{"formula": "Ca3O8P2", "sg": "Amm2, #38", "xc": "r²SCAN", "effective electron mass in the b direction [m_e]": 0.54, "m_e* along c [m_e]": 0.73, "electron m* (∥ a) [m_e]": 0.83}
{"formula": "rubidium europium chloride (RbEuCl3)", "sg": "R3c, #161", "xc": "r2SCAN+rVV10", "m_e* in the ab plane [m_e]": 0.45, "m_e* along c [m_e]": 0.49}